Simulation summary

Ba1 Ir1 O6 Si1 (P312), under uniaxial strain of +1% in the [11-20] direction by DFT (r2SCAN) -> lowest optical phonon frequency at Γ (imaginary shown as negative) 87.12 cm⁻¹
Cu2 Ga1 Mg1 (P4/mmm), strained +1.2% in shear between [100] and [001] by HISS (remark: without LO-TO splitting) -> highest phonon wavenumber at q = 0 (without LO–TO splitting) 294 cm⁻¹
Fe1 Mn3 Ni2 (P4/mmm), biaxially strained by -3% in the (110) plane by vdW-DF-cx -> calculated bandgap energy 0.00 eV
CdZn2S3 (P3m1), +1.6% biaxial strain in the (11-20) plane by GLLB-SC -> electron effective mass 0.19 m0
Ni1 Pd7 (Fm-3m) by DFT (LDA) -> N(E) within ~0.2 eV of E<sub>F</sub> 1.911 states/eV per atom, spin polarisation of the electronic states near the Fermi level -26.71 %, maximum atom-resolved spin moment 0.848 Bohr magnetons
Al2 Ru1 (Fddd), biaxially strained by -3% in the (001) plane by DFT (PBEsol) (remark: without LO-TO splitting) -> highest phonon wavenumber at q = 0 (without LO–TO splitting) 484 cm⁻¹
Cd3Hg3S2Se4 (P3m1) by DFT (r2SCAN) -> D<sub>calc</sub> 6.513 g/cm³, mean nearest-neighbor separation 2.610 Å, cell parameter a 4.296 Å, lattice constant c 21.04 Å, average distance from the Hg site to its 4 nearest neighbors 2.639 Å
Ga3 Ge4 Zn1 (Imm2) by DFT (PBEsol) (remark: without LO-TO splitting) -> highest phonon wavenumber at q = 0 (without LO–TO splitting) 180 cm⁻¹